Calculations on AgPbF₃ (Pnma) (carriers: both) with HSE06 yield a minimum vertical separation between the two lowest conduction bands near the CBM (HSE06) of 0.70 eV, a minimum vertical separation between the two lowest conduction bands near the CBM (HSE06, up to 5 eV) of 0.70 eV, a smallest principal hole effective mass (HSE06) of 0.87 m_e, a maximum effective mass of holes over all directions with the HSE06 hybrid functional of 1.49 m_e, a HSE06 density-of-states hole mass mdh of 1.01 m_e and an assured hole DOS mass mdh calculated with the HSE06 hybrid functional of 1.01 m_e.